With HISS, we obtain for the tungsten–vacancy complex (W_In–v_Ga) in InGaZnO4 (IGZO) (No. 10) (with an ordered cation distribution, In sublattice site surrounded by 6 O at 2.19 Å on average, net spin moment 0 μB when the charge is 0 and 1 μB when it is -1, in a metastable geometry when it is 0) (remark: the same atoms are lower as another defect; such barriers missed their lab check, and real ones can be far lower) a classical electron capture barrier at charge 0 from the configuration coordinate diagram of 0.03 eV, a Marcus electron-capture barrier, q = 0 of 0.03 eV, a classical hole trapping barrier from configuration-coordinate potential energy curves, defect charge -1 before capture of 1.07 eV and a hole capture barrier from Marcus theory (initial charge state -1) of 0.81 eV.

Calculations on Ru on Cd's site in zinc-blende CdTe (F-43m) (net spin 4 μB at charge 0 and 3 μB at charge -1) with r2SCAN (remark: such barriers missed their lab check, and real ones can be far lower) yield a classical electron capture barrier at charge 0 from the configuration coordinate diagram of 0.04 eV, a Marcus electron-capture barrier, q = 0 of 0.04 eV, a classical hole trapping barrier from configuration-coordinate potential energy curves, defect charge -1 before capture of 1.38 eV and a hole capture barrier from Marcus theory (initial charge state -1) of 1.23 eV.

Calculations on Ir on Ga's site in zinc-blende GaP (F-43m) (net spin 0 μB at charge +2 and 1 μB at charge +1) with r2SCAN (remark: such barriers missed their lab check, and real ones can be far lower) yield a classical hole trapping barrier from configuration-coordinate potential energy curves, defect charge +1 before capture of 0.01 eV and a hole capture barrier from Marcus theory (initial charge state +1) of 0.01 eV.

With DD-r2SCAN, we obtain for antimony at the hafnium position (Sb_Hf) in HfSiO4 (hafnium orthosilicate) (No. 141) (spin-polarized, total moment 1 μB at charge state 0 and 0 μB at charge state -1) (remark: one charge is never the lowest (negative U); such barriers missed their lab check, and real ones can be far lower) a classical electron capture barrier at charge 0 from the configuration coordinate diagram of 1.99 eV, a Marcus electron-capture barrier, q = 0 of 2.26 eV, a classical hole trapping barrier from configuration-coordinate potential energy curves, defect charge -1 before capture of 2.01 eV and a hole capture barrier from Marcus theory (initial charge state -1) of 1.41 eV.

Calculations on the vacancy–hydrogen complex (v_Si–H_i) in beta-silicon nitride (No. 176) (total spin moment of 0 μB in the -1 charge state and 1 μB in the -2 charge state, with a metastable structure in the -2 charge state) with HSE06 (remark: a lower electronic state was found; one charge is never the lowest (negative U); one vibration describes it poorly; such barriers missed their lab check, and real ones can be far lower) yield a classical hole trapping barrier from configuration-coordinate potential energy curves, defect charge -2 before capture of 0.03 eV and a hole capture barrier from Marcus theory (initial charge state -2) of 0.00 eV.

With DD-r2SCAN, we obtain for an aluminum vacancy defect (v_Al) in rhombohedral lanthanum aluminum oxide (spin-polarized, total moment 0 μB at charge state -1 and 1 μB at charge state -2) (remark: one charge is never the lowest (negative U); one vibration describes it poorly; from an extrapolated curve; such barriers missed their lab check, and real ones can be far lower) a classical electron capture barrier at charge -1 from the configuration coordinate diagram of 0.02 eV and a classical hole trapping barrier from configuration-coordinate potential energy curves, defect charge -2 before capture of 0.26 eV.

With DD-r2SCAN, we obtain for the carbon–vacancy complex (C_As–v_Ga) in zincblende gallium(III) arsenide (No. 216) (total spin moment of 0 μB in the 0 charge state and 1 μB in the -1 charge state, with a metastable structure in the -1 charge state) (remark: the same atoms are lower as another defect; the pair isn't bound at some charges; such barriers missed their lab check, and real ones can be far lower) a classical electron capture barrier at charge 0 from the configuration coordinate diagram of 0.03 eV and a Marcus electron-capture barrier, q = 0 of 0.02 eV.

With DD-r2SCAN, we obtain for ruthenium at the indium position (Ru_In) in zincblende indium(III) phosphide (No. 216) (spin-polarized, total moment 0 μB at charge state +1 and 1 μB at charge state 0) (remark: from an extrapolated curve; such barriers missed their lab check, and real ones can be far lower) a classical electron capture barrier at charge +1 from the configuration coordinate diagram of 0.23 eV.

With HISS, we obtain for the magnesium–vacancy complex (Mg_Ga–v_Ga) in hexagonal gallium(III) nitride (spin-polarized, total moment 3 μB at charge state -1 and 2 μB at charge state -2) (remark: the spin is unsure; the pair isn't bound at some charges; from an extrapolated curve; such barriers missed their lab check, and real ones can be far lower) a classical electron capture barrier at charge -1 from the configuration coordinate diagram of 0.52 eV and a classical hole trapping barrier from configuration-coordinate potential energy curves, defect charge -2 before capture of 0.92 eV.

Calculations on cadmium at the indium position (Cd_In) in c-indium sesquioxide (6-coordinate In site, mean In–O bond length 2.19 Å, spin-only moments 2 μB (charge +1) and 1 μB (charge 0)) with HISS (remark: the same atoms are lower as another defect; the carrier changes its orbital on the way; the host also self-traps holes; from an extrapolated curve; such barriers missed their lab check, and real ones can be far lower) yield a classical hole trapping barrier from configuration-coordinate potential energy curves, defect charge 0 before capture of 0.01 eV.

Calculations on platinum at the titanium position (Pt_Ti) in rutile titania (No. 136) (spin-polarized, total moment 2 μB at charge state +2 and 1 μB at charge state +1) with r2SCAN (remark: the spin is unsure; depends on the cell's size; such barriers missed their lab check, and real ones can be far lower) yield a classical electron capture barrier at charge +2 from the configuration coordinate diagram of 1.07 eV.

Calculations on carbon at the oxygen position (C_O) in m-zirconium oxide (3-coordinate O site, mean O–Zr bond length 2.09 Å, spin-only moments 2 μB (charge +2) and 1 μB (charge +1), charge +2 in a higher-lying local minimum) with DD-r2SCAN (remark: one charge is never the lowest (negative U); the host also self-traps holes; such barriers missed their lab check, and real ones can be far lower) yield a classical hole trapping barrier from configuration-coordinate potential energy curves, defect charge +1 before capture of 1.14 eV and a hole capture barrier from Marcus theory (initial charge state +1) of 1.17 eV.